Calculated properties

CdZnTe₂ (11-20) [#156], 9.0 Å slab / PBE+D4 / ionization potential: 5.36 eV
PbCdTe2 [R-3m], (11-20) surface, 6.7 Å film / GGA-PBE / ionization potential: 4.63 eV
Li₂O (111) [#225], 13.2 Å slab / HSE06@PBE / ionization potential: 5.21 eV
SnSiO4 [P-421m], (100) surface, 4.5 Å film / HSE06+D3(BJ)-ATM / ionization potential: 9.23 eV